compound, space group, case, functional, remark, result, experiment
ordered In₀.₅Ga₀.₅Te, -, "2D slab, two stacked monolayers, same orientation, tellurium over hollow sites", PBE+D3(BJ), -, bilayer E_bind per unit area 0.310 J m-2, -
AlGaB4N6, Pm, 2 + 2 superlattice, MACE-MPA-0 (machine-learned potential), -, E_form -0.80 eV per atom, -
tungsten diselenide, -, "2D slab, bilayer, one layer rotated by 180°, Se at the hollow site", DFT-LDA, -, E_vac − E_VBM 5.30 eV, -
InSbTe3, -, sheet, PBEsol+D3(BJ), -, calculated minimum direct band gap 0.981 eV, -
trigonal ordered Ta₀.₅Nb₀.₅SiC₂, P3m1, 2/2 SL, DFT (PBEsol), -, E_form 0.11 eV per atom, -
trigonal ordered NiCuAl₀.₅In₀.₅, P3m1, 1/1 SL, PET-OMat-S (machine-learned potential), -, isotropic shear modulus μ (Hill approximation) 37.48 GPa; VRH Young's modulus 101.3 GPa; elastic tensor component C11 146.1 GPa; elastic tensor component C12 92.12 GPa; elastic tensor component C13 87.20 GPa; elastic tensor component C33 214.4 GPa, -
cubic lanthanum titanium trioxide, Pm3̄m, -, DFT (PBEsol), -, calculated bandgap 0.00 eV, "LaTiO3 (phase not stated): band gap = 0.2 eV (antiferromagnetic insulating state, below 125 K)"
FeNiSeTe, P3m1, 1 + 1 superlattice, DFT (r2SCAN), doubtful: it includes the strain energy of another functional's geometry, E_form -0.09 eV per atom, -
ScGe2SbS5, -, sheet, r2SCAN+SOC, doubtful, electron affinity 5.73 eV, -
TaNb3C2N2, Pmm2, 1 + 1 superlattice, LAK, -, calculated bandgap 0.00 eV, -
bismuth telluride, -, "2D slab, bilayer, 0° twist, Te over deeper-lying Te", PBE+D3(BJ), -, electron affinity 4.41 eV, -
rhombohedral ordered Hf₁.₅Zr₁.₅CN, R32, 1/1 SL, MACE-MPA-0 (machine-learned potential), -, isotropic shear modulus μ (Hill approximation) 101.0 GPa; VRH Young's modulus 261.3 GPa; elastic tensor component C11 350.5 GPa; elastic tensor component C12 143.1 GPa; elastic tensor component C13 132.3 GPa; elastic tensor component C33 377.2 GPa, -
orthorhombic ordered Zr₀.₅Ti₀.₅NbSi₂, Pmmm, 1/1 SL, DFT (PBEsol), doubtful: it includes the strain energy of another functional's geometry, E_form -0.51 eV per atom, -
rhombohedral TaW₃, R3̄m, -, DFT (PBE), -, E_form -0.07 eV per atom, -
hexagonal MgCu₂Sn, P6₃/mmc, -, DFT (PBE), -, E_form -0.08 eV per atom, -
trigonal ordered ZnSe₀.₅S₀.₅, P3m1, 2/2 SL, PBEsol+D3(BJ), -, calculated bandgap 1.39 eV, -
tetragonal niobium tetratelluride, P4/mcc, -, hybrid DFT (HSE06), -, calculated bandgap 0.00 eV, "band gap = 0 eV (metallic, no gap)"
CuPt-ordered InGaSb2, R3m, -, DFT (r2SCAN), -, cell length a 4.489 angstrom; cell length c 22.05 angstrom; mass density 5.542 g/cm³; avg. NN distance rNN 2.706 angstrom; average distance d_avg from Ga to the 4 nearest atoms 2.704 angstrom, -
trigonal zirconium diselenide, P3̄m1, -, PBE+D3(BJ), -, mass density 5.708 g/cm³; avg. NN distance rNN 2.681 angstrom; cell length a 3.730 angstrom; cell length c 6.017 angstrom; average distance d_avg from Zr to the 6 nearest atoms 2.681 angstrom, "density = 5.47 g/cm³, a = 3.76, c = 6.15 Å (C6 (CdI2 type), 298 K, Zr-rich, Zr excess 0.05 to 0.08)"
InGaS2, -, "sheet, two layers, parallel, S over In", PBE+rVV10L, doubtful, E_vac − E_VBM 6.36 eV, -
trigonal In₂AlAs₃, P3m1, -, revPBE, doubtful: it includes the strain energy of another functional's geometry, E_form -0.29 eV per atom, -
monoclinic titanium tetrachloride, P2/c, -, PBE+D3(BJ), -, E_form -1.68 eV per atom, -
orthorhombic ZrNbCN, Pmmm, 3/3 SL, PET-OMat-S (machine-learned potential), -, E_form -1.08 eV per atom, -
trigonal HfWN₂, P3̄m1, -, DFT (r2SCAN), -, calculated bandgap 0.00 eV, -
AsSbSe₂Te, -, "2D slab, bilayer, parallel stacking, Se over Se", HSE06@PBE, -, calculated bandgap 0.93 eV, -
CuNiInSb, Pm, 1 + 1 superlattice, SevenNet-0 (machine-learned potential), -, E_form -0.08 eV per atom, -
monoclinic Sc₂TaNbAuAg, Cm, 1/1 SL, DFT (PBE), -, average distance d_avg from Nb to the 12 nearest atoms 3.005 angstrom; average distance d_avg from Ta to the 12 nearest atoms 3.004 angstrom, -
tetragonal TaCo₃, I4/mmm, -, PW91, doubtful: it includes the strain energy of another functional's geometry, E_form -0.15 eV per atom, -
rhombohedral ordered In₀.₅Al₀.₅As, R3m, -, SevenNet-l3i5 (machine-learned potential), -, volume 26.6 Å3/atom, -
orthorhombic ordered MnAs₀.₅P₀.₅, Pmc2₁, 3/3 SL, DFT (PBEsol), -, density of states within about 0.4 eV of the Fermi energy 0.698 states/eV per atom; spin polarization ratio near the Fermi energy -33.31 %; largest atomic spin magnetic moment 1.754 μ_B, -
CdZnSeS, P3m1, -, DFT (PBEsol), -, volume 23.4 Å3/atom, -
tetragonal ordered MgTe₀.₅Se₀.₅, P4/nmm, 2/2 SL, DFT (PBE), -, reciprocal of the direction-averaged inverse hole effective mass 0.503 mₑ; isotropic shear modulus μ (Hill approximation) 33.49 GPa; VRH Young's modulus 82.22 GPa; isotropic Poisson ratio (VRH) 0.228; polycrystalline longitudinal sound velocity 4.628 km s⁻¹; shear sound speed (polycrystalline) 2.748 km s⁻¹, -